| formula | symmetry | case | theory | result |
|---|---|---|---|---|
| SrCaAuSb | F-43m | +0.75% uniaxial strain along [100] | r2SCAN+rVV10 | E_strain 0.245 meV per atom; uniaxial stress (tension positive) 0.391 GPa |
| KAgO₂ | #15 | under biaxial strain of +0.5% in the (001) plane | AM05 | E_strain 0.148 meV per atom; average in-plane stress (tensile positive) 0.237 GPa |
| PdNi₃Si₄ | #38 | under biaxial strain of +2% in the (100) plane | SevenNet-0 (machine-learned potential) | E_strain 3.473 meV per atom; average in-plane stress (tensile positive) 2.095 GPa |
| TeO₃ (tellurium trioxide) | #167 | under biaxial strain of -1% in the (0001) plane | DFT (r2SCAN) | E_strain 1.406 meV per atom; average in-plane stress (tensile positive) -1.619 GPa |
| Fr2AgGaF6 | Fm-3m | -0.75% biaxial strain in the (111) plane | DFT-PBEsol | E_strain 0.420 meV per atom; average in-plane stress (tensile positive) -0.524 GPa |
| SnGe2N4 | Imma | +1.5% biaxial strain in the (010) plane, other dimensions held | DFT-PBEsol | E_strain 7.887 meV per atom; average in-plane stress (tensile positive) 7.374 GPa |
| ordered In₀.₅Ga₀.₅S | #11 | under biaxial strain of +0.8% in the (010) plane | DFT-PBEsol | E_strain 0.446 meV per atom; average in-plane stress (tensile positive) 0.325 GPa |
| Cs3Au2I | Immm | -3% uniaxial strain along [001], other dimensions held | DFT (r2SCAN) | E_strain 2.349 meV per atom; uniaxial stress (tension positive) -0.493 GPa |
| ordered In₀.₅Al₀.₅Sb | #115 | under biaxial strain of +1% in the (001) plane | mBEEF | E_strain 1.454 meV per atom; average in-plane stress (tensile positive) 0.720 GPa |
| TiSi4TaC6 | P3m1 | +2.4% biaxial strain in the (10-10) plane, other dimensions held | N12 | E_strain 19.52 meV per atom; average in-plane stress (tensile positive) 11.42 GPa |
| In5GaAsPSb4 | Cm | +0.5% uniaxial strain along [100] | DFT (r2SCAN) | E_strain 0.126 meV per atom; uniaxial stress (tension positive) 0.258 GPa |
| In2Ga3NAs4 | R3m | +3% biaxial strain in the (0001) plane | DFT-PBEsol | E_strain 16.91 meV per atom; average in-plane stress (tensile positive) 3.901 GPa |
| AlB2-type scandium diboride | #191 | uniaxial strain ∥ [0001]: -1.5% | SevenNet-0 (machine-learned potential) | E_strain 1.228 meV per atom; uniaxial stress (tension positive) -2.652 GPa |
| 2H-molybdenum ditelluride | #194 | strained +2.4% in shear between [11-20] and [0001] | r2SCAN+rVV10 | E_strain 0.840 meV per atom; τ 0.430 GPa |
| AlBNP | #26 | under biaxial strain of +1.5% in the (100) plane | PET-OMat-S+D3(BJ) (machine-learned potential) | E_strain 6.319 meV per atom; average in-plane stress (tensile positive) 5.703 GPa |
| ordered Cd₀.₄Hg₀.₆Te | #160 | under biaxial strain of -2% in the (0001) plane | optB88-vdW | E_strain 5.616 meV per atom; average in-plane stress (tensile positive) -1.222 GPa |